[r²SCAN+U] F6 Tl4 W1 (No. 128): net magnetic moment = 0.28 μB/atom
[r²SCAN+rVV10] Cl5 K1 Na1 Y1 (No. 15): electrons per atom (filled shells, K 3p) = 6.0, band centre from the valence band top (filled shells, K 3p) = -11.27 eV, electrons per atom (filled shells, Y 4d) = 1.6, electrons per atom (filled shells, Cl 3p) = 5.6, band centre from the valence band top (filled shells, Cl 3p) = -1.08 eV